Calculated properties

W3Mo [R-3m], (0001) surface, 5.5 Å film | PBE | mean density of states in a window of roughly ±0.2 eV centred on E$_F$ 0.977 states/eV per atom
GaCa [No. 63], (1 0 0) face, 3.9 Å thick film | PW91 | mean density of states in a window of roughly ±0.2 eV centred on E$_F$ 0.454 states/eV per atom
SnAuCu [No. 139] | PBEsol | mean density of states in a window of roughly ±0.2 eV centred on E$_F$ 0.297 states/eV per atom
TiSi [Cmmm], (100) surface, 9.0 Å film | PBE | mean density of states in a window of roughly ±0.2 eV centred on E$_F$ 0.844 states/eV per atom
Heusler VMn2Al [Fm-3m], (110) surface, 8.1 Å film | PBEsol (remark: doubtful) | mean density of states in a window of roughly ±0.2 eV centred on E$_F$ 0.901 states/eV per atom | spin polarization P close to the Fermi level -35.50 % | maximum local spin moment 2.365 Bohr magnetons
PdCoFe [No. 107], (1 0 0) face, 4.3 Å thick film | PBEsol | mean density of states in a window of roughly ±0.2 eV centred on E$_F$ 0.989 states/eV per atom | spin polarization P close to the Fermi level -66.39 % | maximum local spin moment 2.995 Bohr magnetons
TiVO4 [Cmmm], (100) surface, 6.4 Å film | PBEsol (remark: doubtful) | mean density of states in a window of roughly ±0.2 eV centred on E$_F$ 0.227 states/eV per atom | spin polarization P close to the Fermi level 94.76 %
NbTaCN [No. 8] | LDA | mean density of states in a window of roughly ±0.2 eV centred on E$_F$ 0.521 states/eV per atom | mean Fermi velocity ⟨v$_F$⟩ 3.372 10⁵ m/s